Computed values

| Formula | Symmetry | Case | measured | Theory | Remark | Result |
|---|---|---|---|---|---|---|
| MgY2O4 | Imma | - | - | HSE06 | without LO-TO splitting | ω_max(Γ) 666 cm^-1 |
| WMoIrCo | Pmmm | +1.2% biaxial strain in the (001) plane | - | HISS | - | calculated VBM–CBM gap 0.00 eV |
| AlNiP | P63/mmc | on the lattice of MgNiP | - | r²SCAN | - | magnetization M 0.00 Bohr magnetons per atom |
| CsAg2F3 | #71 | - | - | r²SCAN | - | softest optical mode frequency at q = 0 (negative if unstable) 42.58 cm^-1 |
| NaAgCaSnS4 | #82 | - | - | PBEsol | without LO-TO splitting | ω_max(Γ) 332 cm^-1 |
| CsIF6 | #148 | biaxial ε_∥ = +1%, (10-10) plane | - | r²SCAN | without LO-TO splitting | ω_max(Γ) 564 cm^-1 |
| SrNi2Si2 | #139 | - | - | HSE06 | - | softest optical mode frequency at q = 0 (negative if unstable) 93.65 cm^-1 |
| Mg2CdZnTe4 | #25 | shear strain of +3.38% between the [010] and [100] directions | - | r²SCAN | without LO-TO splitting | ω_max(Γ) 264 cm^-1 |
| InAl3N2As2 | #156 | at p = 10 GPa | - | HISS | - | calculated VBM–CBM gap 0.00 eV |
| Nb2Pd | #140 | (001) biaxial strain, ε_∥ = -2.4%, ε_⊥ = 0 | - | r²SCAN | - | density of states within about 0.2 eV of the Fermi energy 1.019 states/eV per atom; elastic strain energy 29.92 meV atom⁻¹; average in-plane stress (tensile positive) -12.20 GPa |
| B2AsP | #115 | - | - | AM05 | - | calculated VBM–CBM gap 0.94 eV |
| RhPt2Cd | #12 | - | - | WC | - | calculated VBM–CBM gap 0.00 eV |
| Mg3Nb2O8 | #12 | under uniaxial strain of -1.5% in the [001] direction | - | HSE06 | - | longest Nb bond length in the first coordination shell 1.910 Å; average strain perpendicular to the loading direction 0.365 % |
| cubic ZnS | - | under uniaxial strain of -1% in the [001] direction | unstrained ZnS (β, F-43m): band gap = 3.6 eV (0 K) | HISS | - | calculated VBM–CBM gap 3.90 eV |
| AgNa2BiBr6 | R3 | - | - | r²SCAN | - | mass per unit volume 4.558 g/cm³; average nearest-neighbor distance 2.863 Å; unit-cell parameter a 7.330 Å; unit cell dimension c 19.78 Å; average Ag-site bond length (6 nearest neighbors) 2.887 Å |
| Nb4C2SeSTe2 | #8 | biaxial ε_∥ = +1%, (100) plane | - | rVV10 | - | elastic strain energy 2.851 meV atom⁻¹; average in-plane stress (tensile positive) 2.442 GPa |
| Sc4Au6LiCu | I4mm | - | - | PBEsol | without LO-TO splitting | ω_max(Γ) 432 cm^-1 |
| MgZn2SSe2 | I-4m2 | +1% biaxial strain in the (100) plane | - | r²SCAN | - | unit cell dimension c 17.23 Å; mass per unit volume 4.157 g/cm³; average nearest-neighbor distance 2.433 Å; shortest center-to-vertex distance in the Se coordination polyhedron 2.459 Å; longest Se bond length in the first coordination shell 2.556 Å; lattice strain Δd/d_0 of the (100) planes -0.757 % |
| CuCNTe | #160 | - | - | LDA | - | calculated E_g (direct) 1.496 eV |
| Pb2Sn2Se3Te | #47 | - | - | LDA | - | mean atomic volume 27.6 Å³ per atom |
| KNaCa2Cl2Br4 | #38 | - | - | r²SCAN | - | unit-cell parameter a 10.13 Å; unit cell dimension b 4.211 Å; unit cell dimension c 13.75 Å; mass per unit volume 3.016 g/cm³; average nearest-neighbor distance 2.850 Å |
| Sc2CuGa | #123 | - | - | HSE06 | - | calculated VBM–CBM gap 0.00 eV |
| Co3NiCu8 | P-3m1 | - | - | r²SCAN | - | density of states within about 0.4 eV of the Fermi energy 0.547 states/eV per atom; spin polarisation of the electronic states near the Fermi level -43.84 %; largest local magnetic moment (spin contribution) 1.932 Bohr magnetons |
| NbZn2 | #139 | - | - | PBEsol | without LO-TO splitting | ω_max(Γ) 216 cm^-1 |